First-principles data

HSE06 hybrid DFT gives N on C's site next to N on C's site in C (Fd-3m) (charge +1, spin 1/2, about D3d symmetry, nucleus: C with 4 C at 1.53 to 1.54 Å, 2.37 Å from the atom with the most spin, mean of 6 alike) an isotropic ¹³C hyperfine coupling constant of 12.6 MHz, a b(¹³C) (where A∥ = a + 2b) of 2.21 MHz, an atomic spin population (Voronoi partitioning) of 0.015 electrons, a PAW-sphere s spin population of the atom of 0.002 electrons and an atomic p spin population ρ_p (PAW sphere) of 0.009 electrons.
DD-PBE0 on HSE06 geometries gives a chlorine dopant on a carbon site neighboring a boron dopant on a carbon site (Cl_{C}–B_{C}) in 4H-silicon carbide (4H polytype, charge +1, spin 1/2, on the hexagonal site of C and the quasi-cubic site of C, about Cs symmetry, nucleus: C with 4 Si at 1.83 to 1.91 Å, 1.83 Å from the atom with the most spin, mean of 2 alike) an isotropic ¹³C hyperfine coupling constant of 30.6 MHz, a b(¹³C) (where A∥ = a + 2b) of 2.08 MHz and an atomic spin population (Voronoi partitioning) of 0.032 electrons.